InSb (F-43m) at a substitutional S doping level of 4.5×10²⁰ cm⁻³ (Sb-site dopant fraction x = 3.12%), periodic array of neutral dopants, at the undoped r2SCAN+rVV10 lattice, no spin-orbit coupling
functional: r2SCAN
remark: the same calculation in HSE06 missed its lab check; the sampled k-points may miss some valleys
optical gap widening in a charged cell of the undoped host with as many extra electrons and a uniform positive background: 1.009 eV
optical effective mass m*_opt of the dopant-free host with as many extra electrons and a uniform neutralizing background: 0.180 mₑ
bare plasma frequency ωp of the dopant-free host with equally many electrons in jellium: 1.86 eV